{"formula": "Zr2Pt3Se10", "sg": "P-3m1", "case": "neutral Zr vacancy, 45-atom cell", "xc": "r²SCAN+D3(BJ)", "mean outward displacement of first-shell atoms from the defect site [Å]": -0.036, "maximum atomic displacement in the host lattice [Å]": 0.406}
{"formula": "AlIn₇", "sg": "Fm3̄m, no. 225", "case": "neutral missing Al atom (v_Al), 32-atom cell", "xc": "r2SCAN meta-GGA", "mean outward displacement of first-shell atoms from the defect site [Å]": -0.032, "maximum atomic displacement in the host lattice [Å]": 0.032}
{"formula": "NbHf₄C₅", "sg": "C2/m, no. 12", "case": "neutral missing Hf atom (v_Hf) (site 1 of 2), 30-atom cell", "xc": "r2SCAN meta-GGA", "mean outward displacement of first-shell atoms from the defect site [Å]": 0.124, "maximum atomic displacement in the host lattice [Å]": 0.128}
{"formula": "Zn6Se5Te", "sg": "P31m", "case": "neutral Zn vacancy (site 2 of 3), 36-atom cell", "xc": "r2SCAN meta-GGA", "mean outward displacement of first-shell atoms from the defect site [Å]": -0.065, "maximum atomic displacement in the host lattice [Å]": 0.120}
{"formula": "IrLi₆KO₆", "sg": "R3̄m, no. 166", "case": "neutral Ir antisite on the Li site (Ir_Li), 28-atom cell", "xc": "r2SCAN meta-GGA", "mean outward displacement of first-shell atoms from the defect site [Å]": 0.043, "maximum atomic displacement in the host lattice [Å]": 0.355}
{"formula": "Mg2ZrSnO6", "sg": "R3", "case": "neutral Mg vacancy (site 1 of 2), 40-atom cell", "xc": "r2SCAN meta-GGA", "mean outward displacement of first-shell atoms from the defect site [Å]": 0.193, "maximum atomic displacement in the host lattice [Å]": 0.308}
{"formula": "Zn₃Hg₄CdS₈", "sg": "P3m1, no. 156", "case": "neutral missing Hg atom (v_Hg) (site 2 of 4), 48-atom cell", "xc": "r2SCAN meta-GGA", "mean outward displacement of first-shell atoms from the defect site [Å]": -0.257, "maximum atomic displacement in the host lattice [Å]": 0.280}
{"formula": "La8P3Se5", "sg": "R-3m", "case": "neutral P-on-Se antisite (site 3 of 3), 32-atom cell", "xc": "r2SCAN meta-GGA", "mean outward displacement of first-shell atoms from the defect site [Å]": -0.087, "maximum atomic displacement in the host lattice [Å]": 0.091}
{"formula": "CuPd₅Se₈", "sg": "I4̄m2, no. 119", "case": "neutral missing Pd atom (v_Pd) (6-fold site), 28-atom cell", "xc": "r2SCAN meta-GGA", "mean outward displacement of first-shell atoms from the defect site [Å]": -0.081, "maximum atomic displacement in the host lattice [Å]": 0.220}
{"formula": "CuSrGe", "sg": "P6₃/mmc, no. 194", "case": "neutral missing Ge atom (v_Ge), 24-atom cell", "xc": "r2SCAN meta-GGA", "mean outward displacement of first-shell atoms from the defect site [Å]": 0.231, "maximum atomic displacement in the host lattice [Å]": 0.231}
{"formula": "ZnCu₂GeS₃Te", "sg": "Cm, no. 8", "case": "neutral missing Zn atom (v_Zn), 32-atom cell", "xc": "r2SCAN meta-GGA", "mean outward displacement of first-shell atoms from the defect site [Å]": -0.075, "maximum atomic displacement in the host lattice [Å]": 0.342}
{"formula": "Ru₅Ti₄Si", "sg": "P4/mmm, no. 123", "case": "neutral Si antisite on the Ru site (Si_Ru) (site 3 of 3), 40-atom cell", "xc": "r2SCAN meta-GGA", "remark": "doubtful: the result may have an error that comes from the set-up or the analysis", "mean outward displacement of first-shell atoms from the defect site [Å]": 0.010}
{"formula": "HfPt4Se9Te", "sg": "P3m1", "case": "neutral Te-on-Se antisite (site 4 of 9), 45-atom cell", "xc": "r²SCAN+D3(BJ)", "mean outward displacement of first-shell atoms from the defect site [Å]": 0.066, "maximum atomic displacement in the host lattice [Å]": 0.099}
{"formula": "In₇P₂As₂Sb₃", "sg": "I4̄m2, no. 119", "case": "neutral missing Sb atom (v_Sb) (site 2 of 2), 28-atom cell", "xc": "r2SCAN meta-GGA", "mean outward displacement of first-shell atoms from the defect site [Å]": -0.251, "maximum atomic displacement in the host lattice [Å]": 0.780}
{"formula": "Ga₄As₃Sb", "sg": "Pmm2, no. 25", "case": "neutral missing As atom (v_As) (site 1 of 2), 32-atom cell", "xc": "r2SCAN meta-GGA", "mean outward displacement of first-shell atoms from the defect site [Å]": -0.207, "maximum atomic displacement in the host lattice [Å]": 0.814}
{"formula": "Mn₉Hf₂Sc", "sg": "C2/m, no. 12", "case": "neutral Mn antisite on the Hf site (Mn_Hf), 36-atom cell", "xc": "r2SCAN meta-GGA", "mean outward displacement of first-shell atoms from the defect site [Å]": -0.017, "maximum atomic displacement in the host lattice [Å]": 0.063}
{"formula": "In₃Rh₂Ti₃", "sg": "P6̄2m, no. 189", "case": "neutral Ti antisite on the In site (Ti_In), 24-atom cell", "xc": "r2SCAN meta-GGA", "mean outward displacement of first-shell atoms from the defect site [Å]": -0.050, "maximum atomic displacement in the host lattice [Å]": 0.082}
{"formula": "AlBiF₆", "sg": "R3̄, no. 148", "case": "neutral missing Bi atom (v_Bi), 32-atom cell", "xc": "r2SCAN meta-GGA", "mean outward displacement of first-shell atoms from the defect site [Å]": 0.165, "maximum atomic displacement in the host lattice [Å]": 0.216}
{"formula": "Ta₂Nb₃Ti₂C₇", "sg": "Cm, no. 8", "case": "neutral Ta antisite on the Ti site (Ta_Ti) (site 2 of 2), 42-atom cell", "xc": "r2SCAN meta-GGA", "mean outward displacement of first-shell atoms from the defect site [Å]": 0.011, "maximum atomic displacement in the host lattice [Å]": 0.024}
{"formula": "Zr₈CO₃", "sg": "C2/m, no. 12", "case": "neutral missing Zr atom (v_Zr) (site 3 of 3), 36-atom cell", "xc": "r2SCAN meta-GGA", "mean outward displacement of first-shell atoms from the defect site [Å]": 0.131, "maximum atomic displacement in the host lattice [Å]": 0.184}
{"formula": "Ga₄Au₃IrLa₂", "sg": "P4̄m2, no. 115", "case": "neutral missing Ga atom (v_Ga) (site 1 of 3), 30-atom cell", "xc": "r2SCAN meta-GGA", "mean outward displacement of first-shell atoms from the defect site [Å]": -0.035, "maximum atomic displacement in the host lattice [Å]": 0.184}
{"formula": "HgCd₆S₅Se₂", "sg": "R3m, no. 160", "case": "neutral missing S atom (v_S) (site 5 of 5), 42-atom cell", "xc": "HSE06 hybrid DFT", "mean outward displacement of first-shell atoms from the defect site [Å]": -0.230, "maximum atomic displacement in the host lattice [Å]": 0.630}
{"formula": "HfMnPd14", "sg": "P4/mmm", "case": "neutral Pd vacancy (site 2 of 5), 32-atom cell", "xc": "GGA-PBEsol", "mean outward displacement of first-shell atoms from the defect site [Å]": -0.024, "maximum atomic displacement in the host lattice [Å]": 0.034}
{"formula": "Zn₄IrY₅", "sg": "P4/mmm, no. 123", "case": "neutral Zn antisite on the Y site (Zn_Y) (site 3 of 3), 40-atom cell", "xc": "r2SCAN meta-GGA", "mean outward displacement of first-shell atoms from the defect site [Å]": -0.133, "maximum atomic displacement in the host lattice [Å]": 0.361}